Computed values

Within rev-vdW-DF2, the saddle point for C migration into the Al-terminated (110) surface of Al₃Ta (C at 1.4 at./nm², between its strongest binding sites 0 to 2.15 Å and 2.15 to 5 Å under the surface) (remark: a whole plane shifted sideways, so it may depend on the slab's size) is found to have a vibrational frequency of C in the fixed host (lower of two modes across the path) of 381 cm⁻¹ and a vibrational frequency of C in the fixed host (higher of two modes across the path) of 839 cm⁻¹.

Within harmonic transition-state theory on rev-vdW-DF2, the dissociation of adsorbed SiH₂I₂ into adsorbed SiH₂I and I on the Ni-covered, Si-terminated NiSi₂(111) surface (15.6 Ni nm⁻²) (in-plane cell area 1.15 nm²) (remark: this method missed its lab check on clean surfaces' barriers) is found to have a log10 of the backward rate constant in s⁻¹ (300 °C, per site at unit coverages) of 6.2 and a log10 of the reaction probability per collision from the gas (300 °C) of 0.0.

The band of the O-H stretch of weakly hydrogen-bonded OH bonded to Si (the higher in wavenumber of 2 such; 3 modes per cell) at the reacting site before the step O-H* + HfCp2Cl2 → O-Hf(C5H5)2Cl* + HCl on α-cristobalite SiO2(101) with 4.9 single silanols per nm² (1.6 nm² cell) was studied in r2SCAN+rVV10 (remark: such values missed their lab check in r2SCAN+rVV10; rough for a hydrogen-bonded group), where its anharmonic wavenumber (Morse estimate) equals 3582 cm-1.

the gas-phase dissociation VH(OEt)3⁻ → V(OEt)3 + H⁻ was studied in ωB97M-V//ωB97X-D3(BJ) (remark: not checked against measurements), where its dissociation energy at 0 K equals 3.00 eV.

single Cd atom on freestanding GaS monolayer with one S vacancy in the top S layer was studied in r2SCAN+rVV10 (remark: this method missed its lab check; a lower state that displaces an atom of the sheet isn't counted), where its binding energy (at its deepest site, against the free atom, positive if bound) equals 0.30 eV, its energy relative to bulk Cd (at its deepest site) equals 1.03 eV and its energy relative to an adatom on the pristine sheet (at its deepest site) equals -0.15 eV.

NO on the Ru(0001) surface at a hexafluoroacetylacetonate precoverage of 1.3 nm⁻² (1.59 nm² cell, hfac: hexafluoroacetylacetonate) was studied in RPBE//rev-vdW-DF2 (remark: the same calculation in rev-vdW-DF2 missed its lab check on clean surfaces; the clean surface's cell may differ in width), where its change in adsorption energy from the clean surface (positive if weaker) equals -0.03 eV.

Within ωB97M-V/SMD//B3LYP-D4 with no outer waters, [LaCl₂(OH)(H₂O)₄] in water (distorted pentagonal bipyramidal, singlet) is found to have a HOMO energy of -9.855 eV, a LUMO energy (may be a diffuse state) of 0.386 eV, a continuum solvation energy of -224.6 kJ/mol and a dipole moment of 12.70 D.

Within r2SCAN meta-GGA, an O atom (bonded to 3 In and 1 Zn; 3.24 Å from the defect) at an O vacancy (charge +2; the missing O was bonded to 2 In and 2 Zn; nearest metals Zn at 2.2 Å, In at 2.2 Å, Zn at 2.6 Å, In at 2.6 Å and Ga at 3.3 Å) in a-InGaZnO (In:Ga:Zn = 5:1:6) (remark: not checked against measurements; a learned potential made the glass; without the cell's charged background, about 0.2 eV higher per unit of positive charge; with the core hole its sign may differ) is found to have an initial-state O 1s binding-energy shift (relative to its element's mean in the defect-free film) of 0.35 eV and an initial-state O 1s binding-energy shift (relative to the same atom without the defect) of -0.01 eV.

Zn on Ga's site next to interstitial F in wurtzite GaN [P63mc] (charge -1, spin 1/2, about Cs symmetry, nucleus: F with 1 Zn at 1.96 Å, 1 N at 2.19 Å and 2 Ga at 2.20 Å, part of the defect, 2.19 Å from the atom with the most spin) was studied in HSE06 hybrid DFT (remark: in a test radical the isotropic part was over 25% off the all-electron value), where its isotropic ¹⁹F hyperfine coupling a equals 261 MHz and its axial ¹⁹F hyperfine coupling b (A∥ = a + 2b) equals 139 MHz.

Within r2SCAN+rVV10, the band of the bend of CH bonded to two C and Ru (the 4th highest in wavenumber of 4 such; 6 modes per cell) at the reacting site after the step O-H* + Ru(EtCp)(dmpd) → O-Ru(EtCp)* + Hdmpd (dmpd = 2,4-dimethylpentadienyl) on hydroxylated monoclinic HfO2(-111), with 2.3 terminal OH and 2.3 bridging OH per nm² (1.3 nm² cell) (remark: such values missed their lab check in r2SCAN+rVV10; the product may have lower forms) is found to have a harmonic wavenumber (intensity-weighted mean) of 871 cm-1 and a harmonic wavenumber with D in place of H of 719 cm-1.

Li on Mg's site next to Li on Mg's site in MgO [Fm-3m] (charge 0, spin 1, about D2h symmetry, nucleus: Mg with 6 O at 2.07 to 2.12 Å, 2.12 Å from the atom with the most spin, mean of 4 alike) was studied in HSE06 hybrid DFT (remark: HSE06, which gave the structure, may spread the hole too far), where its quadrupole coupling eQVzz/h of ²⁵Mg equals 2.84 MHz, its field-gradient asymmetry η equals 0.04, its net spin on the atom (in its Voronoi cell) equals -0.006 electrons, its net s spin on the atom (in its PAW sphere) equals -0.001 electrons, its net p spin on the atom (in its PAW sphere) equals -0.001 electrons and its net d spin on the atom (in its PAW sphere) equals -0.001 electrons.

Within r2SCAN on r2SCAN+rVV10 geometries, a substrate-free ZrO₂ film 5 cation layers thick, cut parallel to the (111) plane of the cubic Fm-3m crystal (2 H₂O(ads) per side per cell, cell area 45 Å²) (remark: not checked against measurements; the film left that phase as it relaxed, and what it became depends on the search; sensitive to the arrangement of H) is found to have a magnitude of the difference between its faces' vacuum levels of 0.00 eV.

a Si vacancy with added 4 H near the interface of HfO2/SiO2 on Si(001) (3.0 Å deep in Si, interface 1, top SiO₂/Si(001) interface) was studied in r2SCAN meta-GGA (remark: one site in one model; a nearby site is lower; a lower state of another sort isn't counted; not checked against measurements), where its binding energy (positive if bound) relative to 4 separate atoms of interstitial H 6.5 Å into the Si (Fermi level at the VBM of Si) equals 7.26 eV and its binding energy (positive if bound) relative to 4 separate atoms of interstitial H 6.5 Å into the Si (Fermi level at mid-gap of Si) equals 8.79 eV.

the aqueous cleavage of the Si-B bond of SiH2(OH)-BH3⁻ (a cluster model of boron-doped silicon) by HF with H3O⁺ (reactants plus 3 explicit H2O, preformed etchant complex conc. 1 M, direct non-adduct route) was studied in r2SCAN-D4/SMD//B3LYP-D4 (remark: this method missed its lab check; the change with temperature is unreliable), where its log10 of the Eyring rate per bond in s⁻¹ (80 °C, 1 mol/L of preassociated etchant) equals 4.0.

Within HSE06 hybrid DFT, the (Hf_Si + V_N) complex in beta-N₄Si₃ (3-fold Si-coordinated N site, mean distance 1.74 Å, total magnetic moment 1 μB for q = -2 and 0 μB for q = -3) (remark: such values missed their lab check) is found to have a relaxation energy (charge -2, from the geometry of charge -3) of 1.16 eV, a Huang Rhys factor (charge -2, from the geometry of charge -3) of 21, an effective phonon energy (charge -2, along the -2/-3 configuration coordinate) of 48 meV, a relaxation energy (charge -3, from the geometry of charge -2) of 0.71 eV, a Huang Rhys factor (charge -3, from the geometry of charge -2) of 16 and an effective phonon energy (charge -3, along the -2/-3 configuration coordinate) of 35 meV.

a single Ti interstitial in silicon-rich amorphous SiN:H with 13% H content (charge state 0, averaged over cells) was studied in r2SCAN meta-GGA (remark: not checked against measurements; the glass is a bond-switching model; an electronic state is unsure; a lower path may be missing), where its barrier to migrate 10 Å from its lowest site equals 3.35 eV.